| Compound | System | Functional | Lowest zone-center optical phonon frequency (negative if imaginary) [cm-1] |
|---|---|---|---|
| hcp iridium | ε_biax = -3% in the (0001) plane | DFT-PBE | 113.9 |